Calculated properties

| Compound | Symmetry | System | Functional | Remark | Formation energy [eV per atom] | expt. |
|---|---|---|---|---|---|---|
| In6CN2 | C2/m | - | optB88-vdW | doubtful: it includes the strain energy of another functional's geometry | 0.41 | - |
| Nb3WPt4Si4 | Pm | - | DFT (LDA) | doubtful: it includes the strain energy of another functional's geometry | -0.72 | - |
| GeBiSbS₄ | - | two-dimensional crystal | DFT (r2SCAN) | - | -0.24 | - |
| TlH₃Cu₂S₂O₁₀ | C2/m | - | revTPSS | doubtful: it includes the strain energy of another functional's geometry | -0.95 | - |
| Pb₃GeSn₂ | P3m1 | - | DFT (PBEsol) | - | 0.23 | - |
| NbWRu2Co2 | Imm2 | - | DFT (LDA) | doubtful: it includes the strain energy of another functional's geometry | 0.05 | - |
| ordered BeSn₀.₅Si₀.₅P₀.₅As₁.₅ | P1 | - | N12 | doubtful: it includes the strain energy of another functional's geometry | -0.17 | - |
| RbK4CuSb2 | R-3m | - | PBEsol+D3 | - | -0.38 | - |
| intermetallic FeNi₂Al₄ | I4/mmm | - | MACE-MPA-0 (machine-learned potential) | - | -0.48 | - |
| intermetallic MgPd₅Ag₂ | I4/mmm | - | MS1 | - | -0.26 | - |
| intermetallic La₄ZnAg₅ | Amm2 | - | hybrid DFT (HSE06) | - | -0.29 | - |
| intermetallic Ti₃Ni₅Al₂ | P4/mmm | - | SevenNet-0 (machine-learned potential) | - | -0.53 | - |
| InAl₅NP₃As₂ | Pm | - | PBEsol+D3(BJ) | - | -0.40 | - |
| tantalum selenide (Ta₂Se₅) | Pmmn | - | HSE06+D3(BJ) | - | -0.40 | - |
| sodium silver phosphide (Na₂AgP) | Cmcm | - | PET-OMAD-S (machine-learned potential) | - | -0.33 | - |
| Cd₆MgS₃Se₄ | R3m | - | DFT (r2SCAN) | - | -0.79 | - |
| wolframite indium orthoniobate | - | - | revTPSS | doubtful: it includes the strain energy of another functional's geometry | -2.10 | - |
| intermetallic YHfPt₂ | P4/mmm | - | SOGGA | - | -1.05 | - |
| CO2 | Pa-3 | - | MACE-MPA-0 (machine-learned potential) | doubtful: it includes the strain energy of another functional's geometry | -1.50 | - |
| Hf8NiAg3 | P4/mmm | - | PET-OMat-S (machine-learned potential) | - | -0.18 | - |
| Zr4Ti2NbBi | Amm2 | - | vdW-DF | doubtful: it includes the strain energy of another functional's geometry | 0.01 | - |
| sodium indium selenide (NaInSe₂) | I4̄2d | - | hybrid DFT (HSE06) | - | -0.96 | - |
| rock-salt germanium(II) sulfide | - | - | DFT (LDA) | - | -0.37 | GeS (Pnma): formation enthalpy -69 kJ/mol (298 K) |
| Ga₂Se₃S₂ | Cm | - | r2SCAN+D3(BJ) | - | -0.44 | - |